Crystal  Theory  Remark  Result
CoAl(110)/AlF₃(101̄0)  r2SCAN+rVV10  this method failed a lab check: a work of adhesion's change between two substrates  interfacial work of separation 0.16 J/m²; min(W_sep, 2γ_metal) 0.16 J/m²; equilibrium contact angle 160 deg
cubic HfN(100)/B1 ThSe(100) interface  r2SCAN+rVV10  -  interfacial work of separation 1.20 J/m²; minimum interfacial distance 2.79 Å; contact potential difference Φ(HfN) − Φ(ThSe) -0.56 eV
hexagonal VB₂(101̄1)/trigonal SrMg₂N₂(0001) interface  r2SCAN+rVV10  this method failed a lab check: work of separation  interfacial work of separation 1.08 J/m²
Cmcm InI(010) on R-3m ScAlCO(01-12)  r2SCAN+rVV10  -  interfacial work of separation 0.47 J/m²; minimum interfacial distance 2.78 Å; dipole potential step across the interface -0.19 eV
zircon-type HfSiO₄(100)/α-CaF₂(111) interface  r2SCAN+rVV10  -  interfacial work of separation 1.04 J/m²; minimum interfacial distance 2.05 Å; dipole potential step across the interface 0.81 eV
Re(0001)/CaO(110)  r2SCAN+rVV10  this method failed a lab check: a work of adhesion's change between two substrates  interfacial work of separation 1.67 J/m²; min(W_sep, 2γ_metal) 1.67 J/m²; equilibrium contact angle 119 deg
cubic NaCl(100)/cubic BaS(100) interface  r2SCAN+rVV10  -  interfacial work of separation 0.29 J/m²; minimum interfacial distance 3.02 Å; dipole potential step across the interface 0.10 eV
rhombohedral BaTiF₆(011̄2)/orthorhombic CrSBr(001) interface  r2SCAN+rVV10  -  interfacial work of separation 0.20 J/m²; minimum interfacial distance 3.20 Å; dipole potential step across the interface 0.12 eV